DFT results

Task: estimate the PBEsol on HSE06 geometries result for the Si–La complex (Si_Hf–La_Zr) in ordered Hf₀.₅Zr₀.₅O₂ (Pc) (polar orthorhombic phase, Hf and Zr in alternate (001) planes, charge 0, spin 1/2, about C1 symmetry, nucleus: O with 2 Hf at 2.09 to 2.22 Å, 1 O at 2.19 Å and 1 Zr at 2.20 Å, 2.19 Å from the atom with the most spin) (remark: a lower, rearranged state exists).
Answer: Fermi contact hyperfine coupling a_iso of ¹⁷O -45.3 MHz, anisotropic ¹⁷O hyperfine coupling constant b (A∥ = a + 2b) -56.1 MHz, ¹⁷O quadrupole coupling constant -4.30 MHz and ∫(ρ↑ − ρ↓) dV over the atom's Voronoi cell 0.357 electrons

Task: estimate the r2SCAN on HSE06 geometries result for the Cu–Al complex (Cuᵢ–Al_Hf) in monoclinic hafnium oxide (charge +3, spin 1/2, about C1 symmetry, nucleus: O with 1 Al at 2.03 Å, 3 Hf at 2.22 to 2.70 Å and 1 Cu at 2.36 Å, 2.47 Å from the atom with the most spin) (remark: in a test radical the isotropic part was over 25% off the all-electron value).
Answer: Fermi contact hyperfine coupling a_iso of ¹⁷O -22.5 MHz and anisotropic ¹⁷O hyperfine coupling constant b (A∥ = a + 2b) -19.0 MHz

Q: What does PBEsol on HSE06 geometries give for the Si–Ge complex (Si_Y–Ge_Y) in C-type yttrium oxide (charge +1, spin 1/2, on the Y site with 6 O at a mean 2.28 Å and the Y site with 6 O at a mean 2.28 Å, about C1 symmetry, nucleus: O with 1 Ge at 1.85 Å and 3 Y at 2.36 to 2.48 Å, 1.85 Å from the atom with the most spin) (remark: this charge is never the stable one)?
A: The Fermi contact hyperfine coupling a_iso of ¹⁷O is -29.5 MHz, the anisotropic ¹⁷O hyperfine coupling constant b (A∥ = a + 2b) is -8.79 MHz, the ¹⁷O quadrupole coupling constant is -4.61 MHz and the ∫(ρ↑ − ρ↓) dV over the atom's Voronoi cell is 0.059 electrons.

Q: What does r2SCAN on HSE06 geometries give for Zr on Si's site next to interstitial F in alpha-quartz SiO2 (P3221) (charge 0, spin 1/2, about C1 symmetry, nucleus: O with 2 Si at 1.61 Å, 2.42 Å from the atom with the most spin) (remark: in a test radical the isotropic part was over 25% off the all-electron value)?
A: The Fermi contact hyperfine coupling a_iso of ¹⁷O is -9.27 MHz and the anisotropic ¹⁷O hyperfine coupling constant b (A∥ = a + 2b) is -10.8 MHz.

Task: estimate the r2SCAN on HSE06 geometries result for the Mg–F complex (Mg_Ga–F_O) in β-gallium oxide (C2/m) (charge +1, spin 1/2, on the O site with 3 Ga at a mean 1.91 Å and the Ga site with 6 O at a mean 2.00 Å, about C1 symmetry, nucleus: O with 2 Ga at 1.92 to 2.11 Å and 1 Mg at 2.13 Å, with the most spin) (remark: in a test radical the isotropic part was over 25% off the all-electron value).
Answer: Fermi contact hyperfine coupling a_iso of ¹⁷O -91.2 MHz and anisotropic ¹⁷O hyperfine coupling constant b (A∥ = a + 2b) -110 MHz

Q: What does PBEsol on HSE06 geometries give for the vacancy–Hf complex (V_La–Hf_La) in hexagonal lanthanum oxide (P-3m1) (charge -1, spin 1/2, about C1 symmetry, nucleus: O with 1 O at 2.20 Å and 5 La at 2.50 to 2.86 Å, with the most spin) (remark: this charge is never the stable one; not fully relaxed)?
A: The Fermi contact hyperfine coupling a_iso of ¹⁷O is -64.7 MHz, the anisotropic ¹⁷O hyperfine coupling constant b (A∥ = a + 2b) is -70.9 MHz, the ¹⁷O quadrupole coupling constant is -6.71 MHz and the ∫(ρ↑ − ρ↓) dV over the atom's Voronoi cell is 0.473 electrons.

Task: estimate the DD-PBE0 on HSE06 geometries result for Cr on the Ti site (Cr_Ti) in rutile titanium dioxide (charge -1, spin 3/2, about D2h symmetry, nucleus: O with 2 Ti at 1.91 Å and 1 Cr at 1.99 Å, 1.99 Å from the atom with the most spin, mean of 2 alike).
Answer: Fermi contact hyperfine coupling a_iso of ¹⁷O 3.71 MHz, anisotropic ¹⁷O hyperfine coupling constant b (A∥ = a + 2b) 0.43 MHz, ¹⁷O quadrupole coupling constant -2.18 MHz and ∫(ρ↑ − ρ↓) dV over the atom's Voronoi cell 0.011 electrons

Q: What does PBEsol on HSE06 geometries give for the H–vacancy complex (Hᵢ–V_Al) in theta-alumina (charge 0, spin 1, on the Al site with 4 O at a mean 1.77 Å, about C1 symmetry, nucleus: O with 3 Al at 1.80 to 1.94 Å, 3.05 Å from the atom with the most spin)?
A: The Fermi contact hyperfine coupling a_iso of ¹⁷O is -13.9 MHz, the anisotropic ¹⁷O hyperfine coupling constant b (A∥ = a + 2b) is -34.4 MHz, the ¹⁷O quadrupole coupling constant is -5.28 MHz and the ∫(ρ↑ − ρ↓) dV over the atom's Voronoi cell is 0.434 electrons.

Task: estimate the HSE06 result for Rh on the Zn site (Rh_Zn) in wurtzite zinc oxide (P6₃mc) (charge +2, spin 1/2, about Cs symmetry, nucleus: O with 3 Zn at 2.02 to 2.03 Å and 1 Rh at 2.05 Å, 2.05 Å from the atom with the most spin).
Answer: Fermi contact hyperfine coupling a_iso of ¹⁷O -1.10 MHz, anisotropic ¹⁷O hyperfine coupling constant b (A∥ = a + 2b) -1.95 MHz, ¹⁷O quadrupole coupling constant -4.37 MHz, electric field gradient asymmetry parameter 0.01 and ∫(ρ↑ − ρ↓) dV over the atom's Voronoi cell 0.002 electrons

Task: estimate the PBEsol on HSE06 geometries result for the Si–Hf complex (Si_Ge–Hf_Ge) in alpha-quartz germanium dioxide (P3₁21) (charge +1, spin 1/2, about C1 symmetry, nucleus: O with 1 Ge at 1.74 Å and 1 Hf at 1.91 Å, 3.1 Å from the atom with the most spin) (remark: HSE06, which gave the structure, may spread the hole too far).
Answer: Fermi contact hyperfine coupling a_iso of ¹⁷O -2.87 MHz, anisotropic ¹⁷O hyperfine coupling constant b (A∥ = a + 2b) -10.0 MHz, ¹⁷O quadrupole coupling constant -4.42 MHz and ∫(ρ↑ − ρ↓) dV over the atom's Voronoi cell 0.066 electrons

Q: What does DD-PBE0 on HSE06 geometries give for the La–F complex (La_Zr–F_O) in baddeleyite (zirconia) (charge +1, spin 1/2, on the O site with 3 Zr at a mean 2.09 Å, about C1 symmetry, nucleus: O with 2 Zr at 2.06 to 2.12 Å, 1 O at 2.10 Å and 1 La at 2.36 Å, with the most spin) (remark: a lower, rearranged state exists)?
A: The Fermi contact hyperfine coupling a_iso of ¹⁷O is -53.7 MHz, the anisotropic ¹⁷O hyperfine coupling constant b (A∥ = a + 2b) is -78.7 MHz, the ¹⁷O quadrupole coupling constant is -7.93 MHz and the ∫(ρ↑ − ρ↓) dV over the atom's Voronoi cell is 0.478 electrons.

Q: What does PBEsol on HSE06 geometries give for a vacancy on the Zr sublattice (V_Zr) in zircon-type ZrSiO₄ (charge -1, spin 1/2, about C1 symmetry, nucleus: O with 1 Si at 1.63 Å and 2 Zr at 2.13 to 2.34 Å, 2.76 Å from the atom with the most spin) (remark: this charge is never the stable one; the state is in doubt)?
A: The Fermi contact hyperfine coupling a_iso of ¹⁷O is -4.33 MHz, the anisotropic ¹⁷O hyperfine coupling constant b (A∥ = a + 2b) is -7.92 MHz and the ∫(ρ↑ − ρ↓) dV over the atom's Voronoi cell is 0.048 electrons.